Computed values

[LAK] ZnLaYAl [F-43m]: E_form = -0.41 eV per atom
[r²SCAN+D3(BJ)-ATM] AlGa2NAs2 [Imm2], +2.25% uniaxial strain along [100]: E_strained − E_unstrained = 4.717 meV/atom, stress along the uniaxial loading direction (positive for tension) = 3.715 GPa
[PBEsol] Hg6S2Te3Se [Cm] (remark: without LO-TO splitting): highest-frequency Γ mode without LO–TO splitting = 243 cm⁻¹
[r2SCAN] ordered Ba0.5Ca0.5IrGe3 [Amm2], at 6 GPa: density of states within about 0.2 eV of the Fermi energy = 0.345 states/eV per atom
[PBEsol] MgTiAuCu [F-43m], on the lattice of MgTiAuAg: e-ph coupling constant = 0.459, electron MFP at 300 K = 3.678 nm
[r2SCAN] Hf2TiMnAl3 [P6mm], +2% uniaxial strain along [11-20], other dimensions held (remark: doubtful): density of states within about 0.2 eV of the Fermi energy = 0.452 states/eV per atom, electron spin polarization in an energy window around EF = 36.55 %, highest spin moment of any atom = 3.466 Bohr magnetons, E_strained − E_unstrained = 4.117 meV/atom, stress along the uniaxial loading direction (positive for tension) = 3.723 GPa
[PBEsol] LiInSeS [I212121]: isotropic aggregate VS = 1.927 km s⁻¹, elastic Debye temperature θD = 222.7 K
[LDA] ordered CdGeP1.5Sb0.5 [C2]: hole effective mass mh* harmonically averaged over directions = 0.087 m₀
[r²SCAN+D4] ZnLuNO [Pmma]: average electron effective mass = 0.26 m₀
[PBEsol] InGa3P3Sb [P3m1]: atomic volume = 23.4 Å^3/atom
[HSE06] PtPdNi2Si2 [P4mm]: density of states within about 0.2 eV of the Fermi energy = 0.103 states/eV per atom, VRH shear modulus G = 83.81 GPa, VRH-averaged elastic modulus E = 223.0 GPa, elastic stiffness constant C11 = 281.9 GPa, elastic stiffness constant C12 = 190.4 GPa, elastic stiffness constant C13 = 162.9 GPa
[PBEsol] AgAuO2 [Cmcm] (remark: doubtful: it relaxed to a cell whose proportions differ from the given one's by over 8%): wavenumber of the lowest-lying optical phonon at the Brillouin zone centre (negative if imaginary) = 25.03 cm⁻¹
[r2SCAN] SrMg2Sn2 [I4/mmm], +1.2% uniaxial strain along [110]: atomic volume = 28.3 Å^3/atom
[PET-OMAD-S (machine-learned potential)] NaBeP [P-6m2]: E_form = -0.43 eV per atom
[MACE-MPA-0 (machine-learned potential)] AgCdBi [C2/m] (remark: doubtful: it relaxed to a cell whose proportions differ from the given one's by over 8%): E_form = 0.05 eV per atom
[OFR2] Mg2Hf2Pd [I4/mmm]: atomic volume = 19.8 Å^3/atom
[SCAN] Ni2GaGe [P63/mmc]: density of states within about 0.2 eV of the Fermi energy = 0.303 states/eV per atom
[PBEsol] PtCd3 [P4/mmm]: atomic volume = 18.7 Å^3/atom
[MS0] Al3B2As5 [R3m], +2.4% biaxial strain in the (10-10) plane: atomic volume = 20.0 Å^3/atom
[PBEsol] SrAg4P2 [R-3m]: density of states within about 0.2 eV of the Fermi energy = 0.116 states/eV per atom, VRH shear modulus G = 25.53 GPa, VRH-averaged elastic modulus E = 69.08 GPa, elastic stiffness constant C11 = 143.5 GPa, elastic stiffness constant C12 = 75.73 GPa, elastic stiffness constant C13 = 45.60 GPa
[PBEsol] ZrTaSi2 [Pmc21]: ρ(300 K) = 30.4 μΩ cm
[HSE06] AuAt [F-43m] (remark: without LO-TO splitting): highest-frequency Γ mode without LO–TO splitting = 55 cm⁻¹
[HSE06] Ni2GeO4 [Fd-3m], +1% biaxial strain in the (001) plane: atomic volume = 10.1 Å^3/atom
[MACE-MPA-0 (machine-learned potential)] Zn4SiGeO8 [F-43m]: isotropic aggregate VS = 3.325 km s⁻¹, elastic Debye temperature θD = 507.6 K